At the TASK level, an Si₂=N• dangling bond with added F near the polar-face Si3N4/GaN interface (5.4 Å into amorphous Si3N4 from interface 1 (Ga face, (0001), of GaN)) (remark: one site in one model; one charge is only metastable; the glass itself may hold the carrier; a lower structure may be missing; the passivant doesn't stay bonded at the defect; the defect moves or rebonds away from this site; a nearby site is lower; a lower state of another sort isn't counted; the same calculation in HSE06 missed its lab check) shows a (0/-1) charge transition level above the VBM of GaN of -0.35 eV.